First-principles data

Formula & Symmetry & System & Method & Result \\
\hline
BaInBO3F2 & P-62c & Zn substituting for B, 1 in 6 & PBEsol & substitution energy 6.43 eV \\
Zr3CN & R3c & O substituting for N, 1 in 6 & PBEsol & lattice constant a 5.657 Å; lattice constant c 15.79 Å; mean distance from the doped site to its 6 nearest neighbours 2.306 Å; change in volume per atom -0.058 % \\
C54-titanium disilicide & - & niobium dopant on a titanium site, dopant: Nb, 12.5% & r2SCAN & lattice constant a 4.790 Å; lattice constant b 8.244 Å; lattice constant c 8.541 Å; mean distance from the doped site to its 10 nearest neighbours 2.695 Å; change in volume per atom 0.455 % \\
monoclinic ReMoS$_{4}$ & Cc, #9 & free-standing 2D crystal, number of layers: 1 & rev-vdW-DF2 & cleavage energy 0.40 J/m² \\